Simulation summary

Q: What does GGA-PBEsol give for InGaN2 (indium gallium nitride) (space group R3m, no. 160) (+2.25% biaxial strain in the (0001) plane)?
A: The atomic volume is 13.8 Å^3/atom.

Task: estimate the rVV10 result for NbTi intermetallic (space group Pm-3m, no. 221).
Answer: calculated bandgap 0.00 eV